First-principles data

SiMe3(OMe) adsorbed on Si(100)-(2×1), with one Cl on each dimer atom, coverage 0.85 per nm², intact by RPA@PBEsol//r²SCAN+rVV10 (remark: not checked against measurements) → electronic adsorption energy ΔE_ads, exothermic negative -0.28 eV
MoCl5 adsorbed on bare RuAl(110), coverage 1.00 per nm², intact by vdW-DF2 (remark: the same calculation in r2SCAN+rVV10 missed its lab check; at best metastable, as a reacted form is lower in r2SCAN+rVV10) → electronic adsorption energy ΔE_ads, exothermic negative -3.23 eV
Pt(MeCp)Me3 adsorbed on AlN(0001), with NH2 on three in four of the top Al atoms and NH3 on the rest, adsorbed without dissociation, 1.00/nm² by rev-vdW-DF2//r²SCAN+rVV10 (remark: not checked against measurements; the slab has an unscreened polarization field) → electronic adsorption energy ΔE_ads, exothermic negative -0.53 eV
SiH4 adsorbed on H-terminated 4H-SiC(000-1), with one H on each top C atom, adsorbed without dissociation, 1.02/nm² by HSE06-D3//r²SCAN+rVV10 (remark: not checked against measurements) → electronic adsorption energy ΔE_ads, exothermic negative -0.25 eV
CH3F on an a-HfO2 surface with an OH density of 6.7 nm⁻², adsorbed without dissociation, 0.84/nm² by r²SCAN+rVV10 (remark: not checked against measurements; one small patch, and a learned potential made the glass) → electronic adsorption energy ΔE_ads, exothermic negative -0.64 eV
N2O on clean NiSi(010) (Pnma setting, b the shortest axis), adsorbed without dissociation, 0.89/nm² by r²SCAN+rVV10 (remark: not checked against measurements; the thin slab distorts; the surface is metastable, as it has a lower form; at best metastable, as a reacted form is lower in r2SCAN+rVV10; a bond of the surface opens) → electronic adsorption energy ΔE_ads, exothermic negative -1.79 eV
N adatom on a bare Ru(0001) slab, at an adsorbate coverage of 0.99 per square nanometre by RPA@PBEsol//r²SCAN+rVV10 → electronic adsorption energy ΔE_ads, exothermic negative -5.63 eV
Si(OH)(OtBu)3 adsorbed on bare Cu(111), adsorbed without dissociation, 0.67/nm² by rev-vdW-DF2 (remark: the same calculation in r2SCAN+rVV10 missed its lab check) → electronic adsorption energy ΔE_ads, exothermic negative -0.98 eV
RuO4/α-cristobalite SiO2(101), surface groups: 2.4 OSiMe3 nm⁻² + 2.4 OH nm⁻², adsorbed without dissociation, 0.61/nm² by CCSD(T)-corrected RPA+rSE//r²SCAN+rVV10 (remark: not checked against measurements; one of several forms of this termination; at best metastable, as a reacted form is lower in r2SCAN+rVV10) → electronic adsorption energy ΔE_ads, exothermic negative -0.60 eV
clean Si-Co-Si trilayer-terminated CoSi2(111) with adsorbed TiCl4, adsorbed without dissociation, 0.91/nm² by r²SCAN+rVV10 (remark: not checked against measurements; at best metastable, as a reacted form is lower in r2SCAN+rVV10) → electronic adsorption energy ΔE_ads, exothermic negative -1.17 eV
H2 adsorbed on Si-terminated tetragonal MoSi2(112) precovered with 3.2 CH per nm², 1.24 nm² cell by r²SCAN+rVV10//rev-vdW-DF2 (remark: the same calculation in rev-vdW-DF2 missed its lab check on clean surfaces) → adsorbate binding energy (negative = attractive) -0.08 eV, adsorption energy relative to that on the clean surface (positive = destabilized) -0.02 eV
SiI3OC(CH3)(CHC(CH3)(O)) surface species on Si-terminated NiSi2(111) by rev-vdW-DF2 (remark: this method missed its lab check; a lower, chelated state may have been missed) → adsorbate binding energy (negative = attractive) -1.96 eV, formation energy with respect to gaseous CH4, H2O, SiH4, HI and H2 0.95 eV
Ti(N(CH3)2)4 adsorbed on Si-terminated C54-TiSi2(111) by optB88-vdW//rev-vdW-DF2 (remark: the same calculation in rev-vdW-DF2 missed its lab check) → adsorbate binding energy (negative = attractive) -1.98 eV, energy of formation from Ti(s), CH4(g), NH3(g) and H2(g) 3.48 eV
N2H4 adsorbed on Rh(111) already carrying 4.0 Cl adatoms per square nanometre, surface cell area 1.01 nm² by optB88-vdW//rev-vdW-DF2 (remark: the same calculation in rev-vdW-DF2 missed its lab check on clean surfaces) → adsorbate binding energy (negative = attractive) -1.64 eV, adsorption energy relative to that on the clean surface (positive = destabilized) -0.12 eV
atomic bromine adsorbed on Si-terminated Mo5Si3(110) by rev-vdW-DF2 (remark: this method missed its lab check) → adsorbate binding energy (negative = attractive) -3.48 eV, ΔE_form (ref. HBr(g) and H2(g)) -1.79 eV
atomic Cl adsorbed on bare diamond(100), with symmetric dimers (2×1), at an adsorbate coverage of 0.99 per square nanometre by r²SCAN+rVV10 (remark: this method missed its lab check) → electronic adsorption energy ΔE_ads, exothermic negative -3.42 eV, E_ads (vs. ½ Cl2) -2.11 eV
WI4_ads on tungsten (110) by rev-vdW-DF2 (remark: this method missed its lab check; some starts fell apart, so it may be short-lived) → adsorbate binding energy (negative = attractive) -7.26 eV, formation energy with W(s), HI(g) and H2(g) as reference states -7.42 eV
Mo(C6H6)2_ads on molybdenum (321) by RPBE//rev-vdW-DF2 (remark: the same calculation in rev-vdW-DF2 missed its lab check) → adsorbate binding energy (negative = attractive) -2.11 eV, formation energy with Mo(s), CH4(g) and H2(g) as reference states 13.74 eV
Al/Ni-terminated NiAl(110) with adsorbed CO2 by rev-vdW-DF2 (remark: this method missed its lab check) → adsorbate binding energy (negative = attractive) -0.70 eV, formation energy referenced to gas-phase H2O, CH4 and H2 1.28 eV
θ-TaN(0001) with a full layer of NH in the next N sites and adsorbed NH3, adsorbed without dissociation, 1.12/nm² by r²SCAN+rVV10 (remark: not checked against measurements; an idealized termination) → electronic adsorption energy ΔE_ads, exothermic negative -0.23 eV
HI adsorbate on Al-terminated γ-TiAl (110) by RPBE//rev-vdW-DF2 (remark: the same calculation in rev-vdW-DF2 missed its lab check) → adsorbate binding energy (negative = attractive) 0.02 eV
adsorbed SiHCl3 on a bare monoclinic ZrO2 (-111) surface, adsorbed without dissociation, 0.75/nm² by ωB97M-V//r²SCAN+rVV10 (remark: not checked against measurements; at best metastable, as a reacted form is lower in r2SCAN+rVV10) → electronic adsorption energy ΔE_ads, exothermic negative -1.59 eV
NMe3 adsorbed on Si0.5Ge0.5(100)-(2×1), with one H on each dimer atom, adsorbed without dissociation, 0.82/nm² by RPBE-D3//r²SCAN+rVV10 (remark: not checked against measurements; one random arrangement of the alloy) → electronic adsorption energy ΔE_ads, exothermic negative -0.29 eV
SiH4 adsorbed on GaN(10-10) with one OH on each top Ga and one H on each top N, adsorbed without dissociation, 1.01/nm² by ωB97M-V//r²SCAN+rVV10 (remark: not checked against measurements) → electronic adsorption energy ΔE_ads, exothermic negative -0.36 eV
N2O + bare wurtzite ZnO(10-10) system, adsorbed without dissociation, 0.75/nm² by ωB97M-V//r²SCAN+rVV10 → electronic adsorption energy ΔE_ads, exothermic negative -0.46 eV
cyclo[CH2CH2CH2CH2CH2] on Si-terminated IrSi(011) (axes b < a < c) by r²SCAN+rVV10//rev-vdW-DF2 (remark: the same calculation in rev-vdW-DF2 missed its lab check) → adsorbate binding energy (negative = attractive) -0.56 eV, ΔE_form (ref. CH4(g) and H2(g)) 3.36 eV
GaMe3 adsorbed on β-Si3N4(0001) with 6.0 OH and 6.0 NH per nm², adsorbed without dissociation, 0.67/nm² by r²SCAN+rVV10 (remark: not checked against measurements; the surface is metastable, as it has a lower form) → electronic adsorption energy ΔE_ads, exothermic negative -0.79 eV
(benzene)(1,3-cyclohexadiene)ruthenium adsorbed on hydroxylated α-Al2O3(0001), with 15.3 bridging OH per nm², adsorbed without dissociation, 0.73/nm² by rev-vdW-DF2//r²SCAN+rVV10 (remark: not checked against measurements) → electronic adsorption energy ΔE_ads, exothermic negative -0.71 eV
HCl adsorbed on Ir(111) already carrying 5.8 O adatoms per square nanometre, surface cell area 1.03 nm² by optB88-vdW//rev-vdW-DF2 (remark: the same calculation in rev-vdW-DF2 missed its lab check on clean surfaces; an adsorbed state may be short-lived) → adsorbate binding energy (negative = attractive) -0.52 eV, adsorption energy relative to that on the clean surface (positive = destabilized) -0.24 eV
GaMe3 adsorbed on bare Ge(100), with buckled dimers (p(2×2)), adsorbed without dissociation, 0.78/nm² by rev-vdW-DF2//r²SCAN+rVV10 (remark: the same calculation in r2SCAN+rVV10 missed its lab check; distant slab atoms move, so it may depend on the cell's size; at best metastable, as a reacted form is lower in r2SCAN+rVV10) → electronic adsorption energy ΔE_ads, exothermic negative -0.47 eV
H2 adspecies on the Si termination of tetragonal WSi2(112) by rev-vdW-DF2 (remark: this method missed its lab check) → adsorbate binding energy (negative = attractive) -0.06 eV
InEt3 adsorbed on bare β-Ga2O3(010), coverage 0.73 per nm², intact by RPBE-D3//r²SCAN+rVV10 (remark: not checked against measurements; partly dissociated, with a bond stretched by over 18%; the surface is metastable, as it has a lower form; at best metastable, as a reacted form is lower in r2SCAN+rVV10; a bond of the surface opens) → electronic adsorption energy ΔE_ads, exothermic negative -2.16 eV